{"compound": "hexagonal GaN", "system": "substitutional Ru on the Ga site (Ru_Ga), charge +2, spin 1/2, about Cs symmetry, nucleus: Ga with 4 N at 1.92 to 2.02 Å, 3.24 Å from the atom with the most spin, mean of 2 alike", "method": "HSE06", "CQ(⁶⁹Ga) [MHz]": 27.9, "asymmetry parameter η": 0.16, "∫(ρ↑ − ρ↓) dV over the atom's Voronoi cell [electrons]": 0.003, "net p-electron spin within the atom's projector augmented-wave sphere [electrons]": 0.002, "d-orbital spin population in the atom's PAW sphere [electrons]": 0.001}
{"compound": "beta-Ga2O3", "system": "substitutional Si on the Ga site neighboring substitutional Be on the Ga site (Si_Ga–Be_Ga), charge +1, spin 1/2, on the Ga site with 4 O at a mean 1.84 Å and the Ga site with 4 O at a mean 1.84 Å, about Cs symmetry, nucleus: Ga with 4 O at 1.83 to 1.87 Å, 3.37 Å from the atom with the most spin, mean of 2 alike", "method": "PBEsol on HSE06 geometries", "CQ(⁶⁹Ga) [MHz]": 21.7, "∫(ρ↑ − ρ↓) dV over the atom's Voronoi cell [electrons]": -0.001}